ordered Zr3In0.5Al0.5 in Pm-3, cubic, neutral In vacancy defect, 32-atom cell, from the pure elements by DFT-r2SCAN -> E_form 3.79 eV
Cs1 Cu1 Se3 U1 in Cmcm, orthorhombic, neutral Cu antisite on the U site, 36-atom cell, from the pure elements by optPBE-vdW (remark: doubtful: it includes the strain energy of another functional's geometry) -> E_form 3.38 eV
Cr3 Ga1 Se8 Zn2 in R-3m, rhombohedral, neutral Se vacancy defect (next to 2 Cr, 1 Ga and 1 Zn), 28-atom cell, from the pure elements by DFT-HSE06 (remark: not the ground state; doubtful: it includes the strain energy of another functional's geometry) -> E_form 2.67 eV
Co5 Ni1 Se8 in I-4m2, tetragonal, neutral interstitial Ni, 28-atom cell, from the pure elements by MACE-MPA-0 (machine-learned potential) -> E_form 0.67 eV
Ag1 Ba1 S2 Se1 Y1 in Cmcm, orthorhombic, neutral Ba vacancy defect, 36-atom cell, from the pure elements by DFT-PBEsol -> E_form 5.92 eV
O6 Sc3 Zr1 in P21/m, monoclinic, neutral O vacancy defect (site 4 of 6), 40-atom cell, from the pure elements by DFT-PBEsol -> E_form 6.01 eV
Mo1 Ta3 W4 in R3, rhombohedral, neutral W antisite on the Ta site, 32-atom cell, from the pure elements by DFT-PBEsol -> E_form 0.11 eV
ordered BaSn0.5Ge0.5 in P21/m, monoclinic, neutral Ge vacancy defect, 32-atom cell, from the pure elements by DFT-HSE06 (remark: doubtful: it includes the strain energy of another functional's geometry) -> E_form 1.57 eV
InGa3P3As in Amm2, neutral P-on-In antisite, 32-atom cell, from the pure elements by MACE-MPA-0 (machine-learned potential) -> E_form 1.78 eV
GeSi11 in P31m, neutral Li interstitial, 36-atom cell, Si-rich by DFT-r2SCAN -> E_form 0.31 eV
SrHf3As4 in P63/mmc, neutral As vacancy (next to 3 Hf and 3 Sr), 48-atom cell, from the pure elements by SevenNet-0 (machine-learned potential) -> E_form 2.70 eV
BaClBr in Pnma, neutral Br vacancy, 24-atom cell, from the pure elements by SevenNet-l3i5 (machine-learned potential) -> E_form 2.37 eV
Mg7 Sc1 in I4/mmm, tetragonal, neutral Sc antisite on the Mg site (next to 10 Mg and 2 Sc), 72-atom cell, Mg-rich by vdW-DF-cx (remark: doubtful: it includes the strain energy of another functional's geometry) -> E_form 0.38 eV
Al3 Cu3 Pt4 in P3m1, trigonal, neutral Pt vacancy defect (next to 5 Al, 3 Cu and 3 Pt), 30-atom cell, from the pure elements by DFT-HSE06 (remark: doubtful: it includes the strain energy of another functional's geometry) -> E_form 2.32 eV
Cu1 Ni4 Sc1 in F-43m, cubic, neutral Sc vacancy defect, 24-atom cell, from the pure elements by DFT (LDA) (remark: doubtful: it includes the strain energy of another functional's geometry) -> E_form 5.91 eV
Y6Al2N in Fm-3m, neutral H interstitial, 36-atom cell, from the pure elements by DFT (LDA) (remark: doubtful: it includes the strain energy of another functional's geometry) -> E_form -1.22 eV